Computed values

- W on Ga's site near the interface of amorphous Al2O3 on amorphous InGa3Zn2O8, 0.6 Å into the amorphous InGa3Zn2O8 from interface 1: HISS (remark: one site in one model; one charge is only metastable; includes a wider rearrangement of the stack; an unsure charge correction) transition level above valence band of amorphous InGa3Zn2O8 (+3/+2) 5.91 eV, transition level above valence band of amorphous InGa3Zn2O8 (+3/+1) 4.89 eV
- zinc on the hafnium site near the interface of a-HfO2 on a-InGa3Zn2O8, a-HfO2 side, 0.9 Å from interface 2, site with 6 O nearest neighbors: HSE (remark: one site in one model; a metastable level; includes a wider rearrangement of the stack; involves a charge at which the stack's own anions bond to each other; not converged with the cell's size; this method missed its lab check) transition level above valence band of amorphous InGa3Zn2O8 (+2/+1) 1.10 eV, transition level below conduction band of amorphous InGa3Zn2O8 (+2/+1) 1.76 eV, transition level above valence band of amorphous HfO2 (+2/+1) 1.03 eV, transition level below conduction band of amorphous HfO2 (+2/+1) 4.53 eV